Computed values

Crystal & Space group & System & experiment & Theory & Remark & Result \\
\hline
In3GaS4 & Cm & sheet, 1 layer & - & SCAN & - & calculated band gap 2.2 eV \\
NaLiTa$_{2}$O$_{6}$ & R3 & - & - & PBEsol & doubtful & hole mass (harmonic mean over directions) 2.124 m_e \\
ordered In$_{0.25}$Al$_{0.75}$(0001) & P6$_{3}$/mmc & 12.8 Å slab & - & PBE & - & mean distance to the nearest neighbour 2.870 Å; distance between the film's outermost nuclei 10.86 Å; shortest distance between two atoms 2.747 Å \\
TiSTe & - & neutral tellurium-on-titanium antisite in a sheet, +3% in-plane biaxial strain, 36-atom supercell & - & PBEsol & doubtful & ionization potential 5.0 eV \\
HfZrCO & R3m & (11-20) surface, 8.1 Å film & - & PBEsol & - & mean distance to the nearest neighbour 2.177 Å; distance between the film's outermost nuclei 6.465 Å; shortest distance between two atoms 2.129 Å \\
rokühnite (H$_{4}$FeO$_{2}$Cl$_{2}$) & - & (110)-oriented surface, 5.8 Å slab & - & r2SCAN & - & largest spin moment on one atom 3.634 μB \\
CuPt-ordered Ga$_{0.5}$Al$_{0.5}$As(11-20) & - & 12.0 Å slab & - & PBEsol & - & surface energy 0.8 J/m² \\
WTiO$_{4}$ & I-4m2 & - & - & PET-OMAD-S (machine-learned potential) & - & lowest optical phonon at the zone centre (negative if imaginary) -51.29 cm⁻¹ \\
zircon-type ScAsO$_{4}$ & - & - & - & PBEsol & - & volume 12 Å³ per atom \\
Al$_{2}$NP & R-3m & - & - & PBEsol & - & density of states within about 0.2 eV of the Fermi level 0.206 states/eV per atom; mean Fermi velocity 8.206 10⁵ m/s; shear modulus (Hill average) 49.39 GPa; Young's modulus (Hill average) 133.6 GPa; elastic constant C11 189.9 GPa; elastic constant C12 127.4 GPa \\
ZnAlCrS$_{4}$ & Imma & - & - & PBE & - & formation energy -0.9 eV per atom \\
α-Ti(0001) & P6$_{3}$/mmc & 18.6 Å slab & Ti (P63/mmc): mean surface energy = 1.7 J/m² & PW91 & doubtful: it includes the strain energy of another functional's geometry & surface energy 1.9 J/m² \\